Calculated properties

At the binary-encounter-Bethe (BEB) theory on Hartree-Fock orbitals with an ωB97M-V threshold level, gaseous TePhCl (name: chloro(phenyl)tellurium) (remark: not checked against measurements) shows a Maxwellian EII rate coefficient at kT_e = 2 eV of 1e-15 m³/s, a Maxwellian EII rate coefficient at kT_e = 3 eV of 6.5e-15 m³/s, a Maxwellian EII rate coefficient at kT_e = 5 eV of 3.5e-14 m³/s and a Maxwellian EII rate coefficient at kT_e = 10 eV of 1.6e-13 m³/s.
At the binary-encounter-Bethe (BEB) theory on G0W0 levels//ωB97X-D3(BJ) level, gaseous Si(iBu)F3 (name: trifluoro(isobutyl)silane) (remark: not checked against measurements) shows a Maxwellian EII rate coefficient at kT_e = 2 eV of 1.3e-16 m³/s, a Maxwellian EII rate coefficient at kT_e = 3 eV of 1.5e-15 m³/s, a Maxwellian EII rate coefficient at kT_e = 5 eV of 1.4e-14 m³/s and a Maxwellian EII rate coefficient at kT_e = 10 eV of 9e-14 m³/s.
According to binary-encounter-Bethe (BEB) theory on G0W0 levels//ωB97X-D3(BJ), gaseous Sn(SiH3)3 (name: tris(silyl)tin) (remark: not checked against measurements) has a Maxwellian EII rate coefficient at kT_e = 2 eV of 1.1e-15 m³/s, a Maxwellian EII rate coefficient at kT_e = 3 eV of 7.3e-15 m³/s, a Maxwellian EII rate coefficient at kT_e = 5 eV of 3.9e-14 m³/s and a Maxwellian EII rate coefficient at kT_e = 10 eV of 1.7e-13 m³/s.
According to binary-encounter-Bethe (BEB) theory on G0W0 levels//ωB97X-D3(BJ), gaseous PMe2(NEt2) (name: (diethylamino)dimethylphosphine) (remark: not checked against measurements) has a Maxwellian EII rate coefficient at kT_e = 2 eV of 8.5e-16 m³/s, a Maxwellian EII rate coefficient at kT_e = 3 eV of 5.9e-15 m³/s, a Maxwellian EII rate coefficient at kT_e = 5 eV of 3.5e-14 m³/s and a Maxwellian EII rate coefficient at kT_e = 10 eV of 1.8e-13 m³/s.